one H2 molecule on free-standing monolayer 1H-MoS2 with a vacancy of one Mo and three of its S neighbours (cut from the upper face) | RPBE-D3(0) on r2SCAN+rVV10 geometries (remark: r2SCAN+rVV10 missed its lab check on the few such cases measured; the defect has reconstructed, with an atom moved to another site) | adsorption energy (in its physisorption well on the upper side, negative if bound) -0.081 eV
one H2 molecule on suspended, defect-free monolayer WSe2 in the 1H phase | rev-vdW-DF2 on r2SCAN+rVV10 geometries (remark: r2SCAN+rVV10 missed its lab check on the few such cases measured) | adsorption energy (in its physisorption well, negative if bound) -0.063 eV